Calculated properties

r²SCAN+rVV10//rev-vdW-DF2 gives N2H4* → NH2NH* + H* on Rh(111) with 2.5 nm⁻² of preadsorbed N,N'-dimethylacetamidinate (1.57 nm² cell, Me-amd: N,N'-dimethylacetamidinate) (remark: the same calculation in rev-vdW-DF2 missed its lab check on clean surfaces' barriers; any barrier to entering the layer is left out; the slab's lower magnetic state isn't used) an apparent activation barrier, referenced to the gas-phase reactant of -0.68 eV.